First-principles data

We ran r2SCAN+rVV10 on Rb₂Tl₂PbCl₆ [C2/m] and found that its principal component of the electric field gradient at the lead site is -1.48 ×10²¹ V/m² and its electric field gradient asymmetry η at the lead nucleus is 0.54.
When Sc₂AgZn₃ [Pmm2] is calculated with r2SCAN meta-GGA, the principal component of the electric field gradient at the silver site is 14.0 ×10²¹ V/m² and the electric field gradient asymmetry η at the silver nucleus is 0.17.
When La3Mg2Sn4 [C2/m] is calculated with r2SCAN meta-GGA, the principal component of the electric field gradient at the magnesium site is 0.64 ×10²¹ V/m², the electric field gradient asymmetry η at the magnesium nucleus is 0.41, the magnitude of the Mg quadrupole coupling constant is 3.08 MHz and the highest NQR transition frequency for Mg is 0.896 MHz.
When Sr₂CuNpS₅ [Cmc2₁] is calculated with r2SCAN meta-GGA, the principal component of the electric field gradient at the copper site is -2.12 ×10²¹ V/m², the electric field gradient asymmetry η at the copper nucleus is 0.73, the magnitude of the Cu quadrupole coupling constant is 11.3 MHz and the highest NQR transition frequency for Cu is 6.11 MHz.
When Sc4CON2 [I4/mmm] is calculated with r2SCAN meta-GGA, the principal component of the electric field gradient at the carbon site is -0.60 ×10²¹ V/m², the electric field gradient asymmetry η at the carbon nucleus is 0.00, the principal component of the electric field gradient at the oxygen site is 0.40 ×10²¹ V/m², the electric field gradient asymmetry η at the oxygen nucleus is 0.00, the magnitude of the O quadrupole coupling constant is 0.246 MHz and the highest NQR transition frequency for O is 0.074 MHz.
We ran r2SCAN meta-GGA on BaLuCuSe₂S [Cmcm] and found that its principal component of the electric field gradient at the barium site is 2.86 ×10²¹ V/m², its electric field gradient asymmetry η at the barium nucleus is 0.54, its magnitude of the Ba quadrupole coupling constant is 16.3 MHz, its highest NQR transition frequency for Ba is 8.54 MHz, its principal component of the electric field gradient at the lutetium site is 2.63 ×10²¹ V/m² and its electric field gradient asymmetry η at the lutetium nucleus is 0.94.
When Sc₆SiSe₂S₃ [C2/m] is calculated with r2SCAN meta-GGA, the principal component of the electric field gradient at the silicon site is -0.28 ×10²¹ V/m², the electric field gradient asymmetry η at the silicon nucleus is 0.89, the principal component of the electric field gradient at the selenium site is 1.20 ×10²¹ V/m² and the electric field gradient asymmetry η at the selenium nucleus is 0.26.
When MgTi₄S₈ [R3̄m] is calculated with r2SCAN meta-GGA, the principal component of the electric field gradient at the magnesium site is -0.09 ×10²¹ V/m², the electric field gradient asymmetry η at the magnesium nucleus is 0.00, the magnitude of the Mg quadrupole coupling constant is 0.442 MHz and the highest NQR transition frequency for Mg is 0.133 MHz.
When YCu3Al2 [P6/mmm] is calculated with r2SCAN meta-GGA, the principal component of the electric field gradient at the aluminum site is -2.07 ×10²¹ V/m², the electric field gradient asymmetry η at the aluminum nucleus is 0.00, the magnitude of the Al quadrupole coupling constant is 7.32 MHz and the highest NQR transition frequency for Al is 2.20 MHz.
We ran r2SCAN meta-GGA on Li4InOsO6 [C2] and found that its principal component of the electric field gradient at the indium site is 4.00 ×10²¹ V/m², its electric field gradient asymmetry η at the indium nucleus is 0.32, its magnitude of the In quadrupole coupling constant is 74.7 MHz and its highest NQR transition frequency for In is 12.3 MHz.
We ran r2SCAN meta-GGA on ScZn11Ge [C2/m] and found that its principal component of the electric field gradient at the scandium site is 1.45 ×10²¹ V/m², its electric field gradient asymmetry η at the scandium nucleus is 0.27, its magnitude of the Sc quadrupole coupling constant is 7.72 MHz, its highest NQR transition frequency for Sc is 1.64 MHz, its principal component of the electric field gradient at the germanium site is 2.14 ×10²¹ V/m² and its electric field gradient asymmetry η at the germanium nucleus is 0.54.
We ran r2SCAN meta-GGA on ordered Mg₁.₅Zn₀.₅Cu [P4/mmm] and found that its principal component of the electric field gradient at the copper site is 0.22 ×10²¹ V/m², its electric field gradient asymmetry η at the copper nucleus is 0.00, its magnitude of the Cu quadrupole coupling constant is 1.15 MHz, its highest NQR transition frequency for Cu is 0.573 MHz, its principal component of the electric field gradient at the zinc site is -0.40 ×10²¹ V/m² and its electric field gradient asymmetry η at the zinc nucleus is 0.00.
We ran r2SCAN+rVV10 on BaGa₂Br₈ [P2/c] and found that its principal component of the electric field gradient at the barium site is 4.11 ×10²¹ V/m², its electric field gradient asymmetry η at the barium nucleus is 0.80, its magnitude of the Ba quadrupole coupling constant is 23.5 MHz, its highest NQR transition frequency for Ba is 12.9 MHz, its principal component of the electric field gradient at the gallium site is -0.77 ×10²¹ V/m² and its electric field gradient asymmetry η at the gallium nucleus is 0.77.
We ran r2SCAN meta-GGA on MgZr₂Ir₂ [P4/mbm] and found that its principal component of the electric field gradient at the magnesium site is 2.60 ×10²¹ V/m², its electric field gradient asymmetry η at the magnesium nucleus is 0.00, its magnitude of the Mg quadrupole coupling constant is 12.5 MHz, its highest NQR transition frequency for Mg is 3.75 MHz, its principal component of the electric field gradient at the zirconium site is 7.22 ×10²¹ V/m² and its electric field gradient asymmetry η at the zirconium nucleus is 0.51.
When AsHSe₂ [P1̄] is calculated with r2SCAN+rVV10, the principal component of the electric field gradient at the arsenic site is -10.7 ×10²¹ V/m², the electric field gradient asymmetry η at the arsenic nucleus is 0.48, the magnitude of the As quadrupole coupling constant is 80.1 MHz, the highest NQR transition frequency for As is 41.6 MHz, the principal component of the electric field gradient at the hydrogen site is 1.63 ×10²¹ V/m² and the electric field gradient asymmetry η at the hydrogen nucleus is 0.14.
When NiPt3Ge2 [Ibam] is calculated with r2SCAN meta-GGA, the principal component of the electric field gradient at the nickel site is -2.13 ×10²¹ V/m², the electric field gradient asymmetry η at the nickel nucleus is 0.29, the magnitude of the Ni quadrupole coupling constant is 8.34 MHz, the highest NQR transition frequency for Ni is 4.23 MHz, the principal component of the electric field gradient at the germanium site is -7.31 ×10²¹ V/m² and the electric field gradient asymmetry η at the germanium nucleus is 0.43.
We ran r2SCAN+rVV10 on LaBiSb₂ [P4/mmm] and found that its principal component of the electric field gradient at the lanthanum site is -3.94 ×10²¹ V/m², its electric field gradient asymmetry η at the lanthanum nucleus is 0.00, its magnitude of the La quadrupole coupling constant is 19.6 MHz, its highest NQR transition frequency for La is 4.20 MHz, its principal component of the electric field gradient at the bismuth site is 36.8 ×10²¹ V/m² and its electric field gradient asymmetry η at the bismuth nucleus is 0.00.
When Zr₄NiPt [I422] is calculated with r2SCAN meta-GGA, the principal component of the electric field gradient at the zirconium site is -8.06 ×10²¹ V/m², the electric field gradient asymmetry η at the zirconium nucleus is 0.73, the magnitude of the Zr quadrupole coupling constant is 34.3 MHz and the highest NQR transition frequency for Zr is 9.48 MHz.
When CaAg₂Sn₃ [Immm] is calculated with r2SCAN meta-GGA, the principal component of the electric field gradient at the calcium site is 1.27 ×10²¹ V/m², the electric field gradient asymmetry η at the calcium nucleus is 0.32, the magnitude of the Ca quadrupole coupling constant is 1.25 MHz and the highest NQR transition frequency for Ca is 0.265 MHz.
When SrRuVO₆ [P3] is calculated with r2SCAN meta-GGA, the principal component of the electric field gradient at the strontium site is -4.31 ×10²¹ V/m², the electric field gradient asymmetry η at the strontium nucleus is 0.02, the magnitude of the Sr quadrupole coupling constant is 31.8 MHz, the highest NQR transition frequency for Sr is 5.30 MHz, the principal component of the electric field gradient at the ruthenium site is 1.60 ×10²¹ V/m² and the electric field gradient asymmetry η at the ruthenium nucleus is 0.09.
We ran r2SCAN+rVV10 on CsLi₂TlCl₆ [Cm] and found that its principal component of the electric field gradient at the cesium site is 2.63 ×10²¹ V/m², its electric field gradient asymmetry η at the cesium nucleus is 0.06, its magnitude of the Cs quadrupole coupling constant is 0.218 MHz, its highest NQR transition frequency for Cs is 0.047 MHz, its principal component of the electric field gradient at the thallium site is 7.04 ×10²¹ V/m² and its electric field gradient asymmetry η at the thallium nucleus is 0.10.
We ran r2SCAN meta-GGA on La₇Ga₃N₂ [Cmmm] and found that its principal component of the electric field gradient at the nitrogen site is -1.36 ×10²¹ V/m², its electric field gradient asymmetry η at the nitrogen nucleus is 0.42, its magnitude of the N quadrupole coupling constant is 0.675 MHz and its highest NQR transition frequency for N is 0.577 MHz.
We ran r2SCAN meta-GGA on SrAgRu₂O₈ [C2/m] and found that its principal component of the electric field gradient at the ruthenium site is 1.67 ×10²¹ V/m², its electric field gradient asymmetry η at the ruthenium nucleus is 0.35, its magnitude of the Ru quadrupole coupling constant is 18.6 MHz and its highest NQR transition frequency for Ru is 5.46 MHz.
We ran r2SCAN meta-GGA on Ti5C4O [R-3m] and found that its principal component of the electric field gradient at the oxygen site is -0.79 ×10²¹ V/m², its electric field gradient asymmetry η at the oxygen nucleus is 0.00, its magnitude of the O quadrupole coupling constant is 0.490 MHz and its highest NQR transition frequency for O is 0.147 MHz.
When SrPdN [P42/mmc] is calculated with r2SCAN meta-GGA, the principal component of the electric field gradient at the strontium site is -3.78 ×10²¹ V/m², the electric field gradient asymmetry η at the strontium nucleus is 0.00, the magnitude of the Sr quadrupole coupling constant is 27.9 MHz, the highest NQR transition frequency for Sr is 4.64 MHz, the principal component of the electric field gradient at the nitrogen site is -1.01 ×10²¹ V/m² and the electric field gradient asymmetry η at the nitrogen nucleus is 0.16.
When Ti₃MoPd₂ [Cmmm] is calculated with r2SCAN meta-GGA, the principal component of the electric field gradient at the molybdenum site is 2.41 ×10²¹ V/m², the electric field gradient asymmetry η at the molybdenum nucleus is 0.38, the magnitude of the Mo quadrupole coupling constant is 1.28 MHz and the highest NQR transition frequency for Mo is 0.374 MHz.
We ran r2SCAN meta-GGA on Sc₃Se [Pnma] and found that its principal component of the electric field gradient at the selenium site is -4.29 ×10²¹ V/m² and its electric field gradient asymmetry η at the selenium nucleus is 0.98.
When Na₃Y₂ScS₆ [C2/m] is calculated with r2SCAN meta-GGA, the principal component of the electric field gradient at the yttrium site is 1.79 ×10²¹ V/m², the electric field gradient asymmetry η at the yttrium nucleus is 0.08, the principal component of the electric field gradient at the scandium site is -0.184 ×10²¹ V/m², the electric field gradient asymmetry η at the scandium nucleus is 0.66, the magnitude of the Sc quadrupole coupling constant is 0.977 MHz and the highest NQR transition frequency for Sc is 0.200 MHz.
When WPd₁₂ [Im3̄] is calculated with r2SCAN meta-GGA, the principal component of the electric field gradient at the tungsten site is 0.00 ×10²¹ V/m², the principal component of the electric field gradient at the palladium site is 7.70 ×10²¹ V/m², the electric field gradient asymmetry η at the palladium nucleus is 0.06, the magnitude of the Pd quadrupole coupling constant is 123 MHz and the highest NQR transition frequency for Pd is 36.8 MHz.
We ran r2SCAN meta-GGA on ordered Zr₀.₈Ti₀.₂Rh [P4/mmm] and found that its principal component of the electric field gradient at the titanium site is 0.51 ×10²¹ V/m², its electric field gradient asymmetry η at the titanium nucleus is 0.00, its magnitude of the Ti quadrupole coupling constant is 3.04 MHz and its highest NQR transition frequency for Ti is 0.650 MHz.
When LaY₃Sc₄O₁₂ [Pm] is calculated with r2SCAN meta-GGA, the principal component of the electric field gradient at the lanthanum site is -13.8 ×10²¹ V/m², the electric field gradient asymmetry η at the lanthanum nucleus is 0.31, the magnitude of the La quadrupole coupling constant is 68.7 MHz and the highest NQR transition frequency for La is 14.6 MHz.
When Ti₃RuPd₄ [P4/mmm] is calculated with r2SCAN meta-GGA, the principal component of the electric field gradient at the ruthenium site is -4.59 ×10²¹ V/m², the electric field gradient asymmetry η at the ruthenium nucleus is 0.00, the magnitude of the Ru quadrupole coupling constant is 51.1 MHz and the highest NQR transition frequency for Ru is 15.3 MHz.